## amorphous SiO$_2$ slab bearing 4.1 OH per square nanometer of surface, band of the wag of CH2 bonded to C and N (mixed with the umbrella of CH3 bonded to C; 2 modes per cell) at the reacting site before the step O-H* + (O)2Hf(NEtMe)2* → (O)3Hf(NEtMe)* + HNEtMe (earlier: Hf(NEtMe)4 binds at O-H and loses NEtMe as HNEtMe, then the grafted group loses NEtMe as HNEtMe to another O-H), 1.5 nm² per periodic cell
r2SCAN+rVV10 results
remark: such values missed their lab check in r2SCAN+rVV10; one small patch, and a learned potential made the glass
lowest harmonic frequency in the band: 1364 cm⁻¹
highest harmonic normal-mode frequency within the band: 1387 cm⁻¹

## Si(001)-(2×1) surface terminated with hydrogen except at the reaction site, band of the bend of SiH bonded to Ge and two Si (2 modes per cell) at the reacting site after the step Ge2H6(g) → Ge2H5* + H* (at the two atoms of one dimer (bare Si and bare Ge)), 2.4 nm² per periodic cell
r2SCAN+rVV10 results
remark: the product may have lower forms
lowest harmonic frequency in the band: 611 cm⁻¹
highest harmonic normal-mode frequency within the band: 626 cm⁻¹

## hydroxylated α-Al2O3(0001), with 15.3 bridging OH per nm², band of the antisymmetric Si-C stretch of CH3 bonded to Si (mixed with the Al-O stretch of OH bonded to two Al; rock of CH3 bonded to Si; 2 modes per cell) at the reacting site after the step O-H* + SiMe3(NMe2) → O-SiMe3* + HNMe2, 1.4 nm² cell
r2SCAN+rVV10 results
remark: such values missed their lab check in r2SCAN+rVV10; the product may have lower forms
lowest harmonic frequency in the band: 655 cm⁻¹
highest harmonic normal-mode frequency within the band: 670 cm⁻¹